Calculated properties

vitreous SnO<sub>2</sub>, one Ne atom, lowest-energy interstitial site of one cell, centre 2.38 Å from the nearest pristine host atom, shortest contact with the host Ne···O 2.49 Å, static configuration; r2SCAN+rVV10 (remark: a learned potential made the glass); Bader charge on Ne -0.04 e; Δr<sub>max</sub> of the host atoms 0.12 angstrom; strain energy stored in the glass 0.05 eV